monoclinic HfO2 (P21/c), W on Hf's site next to Zr on Hf's site, charge 0, spin 1, about C1 symmetry, nucleus: W with 7 O at 2.02 to 2.20 Å, part of the defect and with the most spin | PBEsol on HSE06 geometries (remark: transition-metal guests' couplings missed their lab check; much of the isotropic part may be the PAW potential's error; the PAW potential made test molecules' isotropic parts too large; the orbital term is left out, and may be large; the isotropic part lacks core polarization) | tungsten-183 isotropic HFCC: -108 MHz
diamond (carbon), W_{C} defect, charge +1, spin 1/2, about D2d symmetry, nucleus: W with 12 C at 1.86 to 2.60 Å, part of the defect and with the most spin | PBEsol on HSE06 geometries (remark: transition-metal guests' couplings missed their lab check; much of the isotropic part may be the PAW potential's error; the PAW potential made test molecules' isotropic parts too large; the orbital term is left out, and may be large; the isotropic part lacks core polarization) | tungsten-183 isotropic HFCC: -46.5 MHz